{"compound": "the reaction Rh(Me-amd)(CO)2* → Rh(Me-amd)(CO)* + CO* on Rh(111) precovered with 23.5 B per nm²", "system": "1.57 nm² cell, Me-amd: N,N'-dimethylacetamidinate", "method": "r²SCAN+rVV10//rev-vdW-DF2", "remark": "the same calculation in rev-vdW-DF2 missed its lab check on clean surfaces' barriers; the surface itself rearranges; an adsorbed state may be short-lived; the layer has a lower arrangement that the search missed; the search may have missed a lower arrangement of the layer; the slab's lower magnetic state isn't used", "barrier height from the adsorbed reactant to the transition state [eV]": 1.33}
{"compound": "reaction Ru(dmbd)(CO)3* → Ru(CH3C(CH)C(CH2)CH3)(CO)3* + H* on Ru(0001) precovered with 10.1 H per nm²", "system": "1.59 nm² cell, dmbd: 2,3-dimethylbutadiene", "method": "rev-vdW-DF2", "remark": "this method missed its lab check on clean surfaces' barriers; a ligand is bound by another atom than usual; the search may have missed a lower arrangement of the layer", "barrier height from the adsorbed reactant to the transition state [eV]": 0.66}
{"compound": "dissociation step *CH2CCH → *CH2C + *CH on the (110) facet of RuAl terminated by both Al and Ru", "method": "r²SCAN+rVV10//rev-vdW-DF2", "remark": "the same calculation in rev-vdW-DF2 missed its lab check; the slab's lower magnetic state isn't used", "barrier height from the adsorbed reactant to the transition state [eV]": 0.91}
{"compound": "the reaction Ir(EtCp)(chd)* → Ir(chd)* + (EtCp)* on Ir(211) precovered with 7.7 O per nm²", "system": "1.82 nm² cell, chd: 1,3-cyclohexadiene", "method": "RPBE//rev-vdW-DF2", "remark": "an adsorbate's ring lies on the surface, and has nearly left its metal; the barrier may be too high, as the path starts above the reactants' lowest state; the reactant is unbound in this method, so this means little", "barrier height from the adsorbed reactant to the transition state [eV]": 0.18}
{"compound": "the reaction HCOOH* → HCOO* + H* on Mo(110) precovered with 4.5 N(CH3)2 per nm²", "system": "1.12 nm² cell", "method": "optB88-vdW//rev-vdW-DF2", "remark": "the same calculation in rev-vdW-DF2 missed its lab check on clean surfaces' barriers; the layer rearranges into a higher form than its reference, and a lower one may exist; the barrier may be too high, as the path starts above the reactants' lowest state", "barrier height from the adsorbed reactant to the transition state [eV]": 0.43}
{"compound": "decomposition of SiH2F* into SiH2* and F* over Ni/Si-terminated NiSi(010) (lattice constants ordered b < a < c)", "method": "rev-vdW-DF2", "remark": "this method missed its lab check; a bond is so stretched that an adsorbate may be little more than its pieces", "barrier height from the adsorbed reactant to the transition state [eV]": 0.29}
{"compound": "the reaction Ni(CH2CHCH2)(CH2CHCH)* → Ni(CH2CHCH2)* + CH2CHCH* on Al-terminated NiAl(100)", "method": "optB88-vdW//rev-vdW-DF2", "remark": "the same calculation in rev-vdW-DF2 missed its lab check", "barrier height from the adsorbed reactant to the transition state [eV]": 0.55}
{"compound": "elementary step *CH3CH(CH3)OH → *CH3CH(CH3)O + *H on the Si/Ti-terminated (131) facet of TiSi2 (C54 structure, a < b < c)", "method": "r²SCAN+rVV10//rev-vdW-DF2", "remark": "the same calculation in rev-vdW-DF2 missed its lab check", "barrier height from the adsorbed reactant to the transition state [eV]": 0.56, "transition-state energy relative to the gas-phase reactant [eV]": -1.04}
{"compound": "surface reaction Pt(cyclo[CCHCHCHCH])(CH3)3_ads → Pt(CH3)3_ads + cyclo[CCHCHCHCH]_ads on Pt(111)", "method": "optB88-vdW//rev-vdW-DF2", "remark": "the same calculation in rev-vdW-DF2 missed its lab check; an adsorbate's ring lies on the surface, and has nearly left its metal; a pose with a barely broken bond is lower; the saddle has no imaginary mode on a rigid slab", "barrier height from the adsorbed reactant to the transition state [eV]": 0.21}
{"compound": "the reaction C2H5* → CH3* + CH2* on Al/Cu-terminated θ-CuAl2(101)", "method": "optB88-vdW//rev-vdW-DF2", "remark": "the same calculation in rev-vdW-DF2 missed its lab check", "barrier height from the adsorbed reactant to the transition state [eV]": 1.99}